{"compound": "Si", "system": "Au substitutional paired with a S substitutional, charge +1, spin 1, about C3v symmetry, nucleus: Si with 4 Si at 2.35 to 2.36 Å, 5.93 Å from the atom with the most spin, mean of 6 alike", "method": "DD-PBE0 on HSE06 geometries", "remark": "the ground state is unsure", "Voronoi spin population of the atom [electrons]": 0.035}
{"compound": "outward diffusion of P at the TiN(100) surface", "system": "phosphorus at 1.4 atoms/nm², subsurface-to-surface, from the lowest-energy site 2.15–4.3 Å deep to the lowest-energy surface site", "method": "RPBE on rescaled rev-vdW-DF2 geometries", "remark": "not checked against measurements; metastable, as a structure with a displaced host atom lies over 1 eV lower; the saddle leads to a state with a displaced host atom; not the effective barrier, as the route passes a lower minimum that would trap the atom", "energy of the saddle point relative to the starting site, without zero-point energy [eV]": 0.48}